Calculated properties

GW (G0W0 from LDA) run on cubic strontium titanium oxide (space group Pm-3m, no. 221) finished: calculated VBM–CBM gap = 3.34 eV; vs observed: band gap 3.2 eV (bulk)
LDA run on lithium metathioborate (space group P3m1, no. 156), -1% uniaxial strain parallel to [0001] (remark: without LO-TO splitting) finished: maximum zone-center phonon frequency (no LO-TO splitting) = 937 cm^-1
LDA run on ReWS4 (space group P-6m2, no. 187), at the lattice parameters of TaWS4 finished: magnetic moment per atom = 0.06 μB per atom
PBE+D3(BJ) run on TaWSe2Te2 (space group P-6m2), +1.5% biaxial strain in the (0001) plane finished: lattice parameter along the a axis = 3.446 angstrom, c = 13.32 angstrom, crystallographic density D_x = 9.435 g/cm3, mean nearest-neighbor separation = 2.672 angstrom, shortest Te nearest-neighbour distance = 2.773 angstrom, distance from Te to its farthest first-shell neighbor = 2.773 angstrom
HSEsol run on ordered Bi2Se1.5Te1.5 (space group P2/m, no. 10) finished: calculated VBM–CBM gap = 0.48 eV
MACE-MPA-0 (machine-learned potential) run on ordered Mg0.4Zn0.6Te (space group R3m, no. 160) finished: average volume per atom = 31.8 Å^3/atom
PBE run on La2YAl3O9 (space group Cmmm, no. 65), +1.6% equibiaxial strain in (001) finished: elastic strain energy = 6.024 meV/atom, average in-plane stress (tensile positive) = 5.492 GPa
PBEsol run on Ga2AlP3 (space group P3m1, no. 156) finished: average volume per atom = 20.2 Å^3/atom
PBE run on RuCoIr2Si8 (space group P2/m) finished: E_f = -0.42 eV/atom
r²SCAN run on ordered Hf0.5Zr0.5SnSe4, atomically thin sheet finished: hole effective mass m_h* harmonically averaged over directions = 0.291 m₀
PBE run on tantalum(V) oxide (space group I4/mmm, no. 139) finished: E − E(Cm) = 52.78 meV/atom
r²SCAN run on GST124, atomically thin sheet, +0.5% in-plane uniaxial strain perpendicular to the shortest lattice vector (remark: doubtful) finished: ionisation energy = 4.67 eV